Computed values

Calculations on a neutral vacancy on the silicon sublattice (V_{Si}) (site 1 of 5) in Si5Sn3 (P1) (32-atom cell) with r2SCAN yield a density of states within about 0.4 eV of the Fermi energy of 0.154 states/eV per atom.